{"compound": "tetragonal PuOBr (100) surface", "space_group": "P4/nmm, tetragonal", "system": "8.1 Å thick film", "method": "GGA-PBEsol", "remark": "doubtful", "N(E) within ~0.2 eV of E_F [states/eV per atom]": 1.931, "DOS spin polarization near E_F [%]": 100}
{"compound": "trigonal V3CrAl2C2 (11-20) surface", "space_group": "P3m1, trigonal", "system": "4.3 Å thick film", "method": "GGA-PBEsol", "N(E) within ~0.2 eV of E_F [states/eV per atom]": 0.546}
{"compound": "PdNi4", "space_group": "I4/m", "system": "(110) surface, 12.0 Å film", "method": "HSE06 hybrid DFT", "N(E) within ~0.2 eV of E_F [states/eV per atom]": 0.236, "DOS spin polarization near E_F [%]": -6.10, "largest local spin magnetic moment μ_spin [Bohr magnetons]": 1.030}
{"compound": "orthorhombic CaLaNiCu (010) surface", "space_group": "Amm2, orthorhombic", "system": "7.9 Å thick film", "method": "MS0", "N(E) within ~0.2 eV of E_F [states/eV per atom]": 0.859}
{"compound": "orthorhombic VPd6Cu5 (010) surface", "space_group": "Cmmm, orthorhombic", "system": "11.7 Å thick film", "method": "optPBE-vdW", "N(E) within ~0.2 eV of E_F [states/eV per atom]": 0.597}
{"compound": "SnSiTe3", "space_group": "P-31m", "method": "r2SCAN meta-GGA", "N(E) within ~0.2 eV of E_F [states/eV per atom]": 0.379}
{"compound": "rhombohedral La2Sc3 (11-20) surface", "space_group": "R-3m, rhombohedral", "system": "3.4 Å thick film", "method": "r2SCAN meta-GGA", "N(E) within ~0.2 eV of E_F [states/eV per atom]": 2.716}
{"compound": "trigonal SrYPt2P2 (11-20) surface", "space_group": "P-3m1, trigonal", "system": "6.1 Å thick film", "method": "HISS", "N(E) within ~0.2 eV of E_F [states/eV per atom]": 0.486}
{"compound": "orthorhombic La5Ga2 (110) surface", "space_group": "Ibam, orthorhombic", "system": "14.0 Å thick film", "method": "GGA-PBEsol", "N(E) within ~0.2 eV of E_F [states/eV per atom]": 1.211}
{"compound": "CaPtGa", "space_group": "P-6m2", "system": "(11-20) surface, 4.3 Å film", "method": "HISS", "remark": "doubtful", "N(E) within ~0.2 eV of E_F [states/eV per atom]": 0.456}
{"compound": "tetragonal PuRu2Si2", "space_group": "I4/mmm, tetragonal", "method": "HSE06 hybrid DFT", "N(E) within ~0.2 eV of E_F [states/eV per atom]": 0.368, "DOS spin polarization near E_F [%]": -0.19, "largest local spin magnetic moment μ_spin [Bohr magnetons]": 4.849}
{"compound": "cubic TmHg (110) surface", "space_group": "Pm-3m, cubic", "system": "5.2 Å thick film", "method": "GGA-PBEsol", "N(E) within ~0.2 eV of E_F [states/eV per atom]": 5.000, "DOS spin polarization near E_F [%]": -85.07, "largest local spin magnetic moment μ_spin [Bohr magnetons]": 1.208}
{"compound": "hexagonal Sc8Te (10-10) surface", "space_group": "P-62m, hexagonal", "system": "7.2 Å thick film", "method": "HSE03", "N(E) within ~0.2 eV of E_F [states/eV per atom]": 1.033}
{"compound": "trigonal BaSrPt (11-20) surface", "space_group": "P3m1, trigonal", "system": "8.8 Å thick film", "method": "r2SCAN+D3(BJ)", "N(E) within ~0.2 eV of E_F [states/eV per atom]": 0.357}
{"compound": "NbW2Mo8", "space_group": "C2/m", "system": "(110) surface, 8.3 Å film", "method": "GGA-PBEsol", "N(E) within ~0.2 eV of E_F [states/eV per atom]": 0.923}
{"compound": "Nb3Rh7", "space_group": "C2/m", "system": "(100) surface, 20.6 Å film", "method": "OFR2", "N(E) within ~0.2 eV of E_F [states/eV per atom]": 0.714}